Simulation summary

With rev-vdW-DF2, we obtain for Ba1 Hf2 O6 Sr1 in P4/mmm, #123 a calculated lowest direct bandgap of 4.047 eV.